First-principles data

At the rev-vdW-DF2 level, 3R-tungsten disulfide (space group R3m) shows an incompressibility of 59 GPa. In experiments on WS2 (P63/mmc), the bulk modulus is 61 GPa. According to PBE, Ag3AuIn4N4I4 (space group C2) (-1.2% uniaxial strain along [010]) has an average volume per atom of 25.0 Å³/atom. According to PBEsol, Zr$_{2}$CoCu (space group Pm) (uniaxially strained by -1.5% along [001]) has a unit-cell edge length a of 3.284 Å, a lattice parameter b of 4.066 Å, a length of lattice vector c of 5.116 Å, a mass density of 7.716 g cm⁻³, a mean nearest-neighbour distance of 2.624 Å and a smallest first-neighbour distance of cobalt of 2.575 Å. According to revPBE+D3(BJ), spinel CdAl2S4 (space group Fd-3m) has a computed min. direct gap of 2.685 eV. As measured, CdAl2S4 (tetragonal, I-4) has a band gap of 4.2 eV (approximate). At the PBE level, Li$_{2}$CuTeS$_{3}$I (space group Cm) (ε$_{biax}$ = +1% in the (010) plane) (remark: doubtful) shows a length of lattice vector c of 5.859 Å and a (010) out-of-plane strain of -0.455 %. At the PBEsol+D3(BJ) level, ordered Cd$_{0.5}$Zn$_{0.5}$S (space group R3m) shows a computed min. direct gap of 1.524 eV. At the PBE level, Li$_{2}$WO$_{3}$ (space group C2/c) shows a mass density of 7.764 g cm⁻³, a mean nearest-neighbour distance of 1.982 Å, a unit-cell edge length a of 5.369 Å, a lattice parameter b of 8.688 Å, a length of lattice vector c of 4.827 Å and a lattice angle β of the conventional cell of 111.0 °. According to r2SCAN, PbSi3C2Ge2 (space group Cmm2) (-1% uniaxial strain along [001]) has an average volume per atom of 16.8 Å³/atom. At the PBEsol level, ordered Hg$_{0.5}$Zn$_{0.5}$S (space group P3m1) (remark: doubtful: it includes the strain energy of another functional's geometry) shows an E$_{form}$ of -0.52 eV/atom. According to BLYP+D3, PbZnSeTe (space group Pmm2) (remark: without LO-TO splitting) has a highest phonon wavenumber at q = 0 (without LO–TO splitting) of 204 cm⁻¹. At the WC level, a two-dimensional structure of ordered Sn$_{0.5}$Ge$_{0.5}$S$_{2}$ shows an electron affinity of 5.89 eV. At the PBE+U level, Rb$_{3}$Gd$_{2}$Cl$_{9}$ (space group P$\bar{3}$m1) shows an average volume per atom of 34.1 Å³/atom.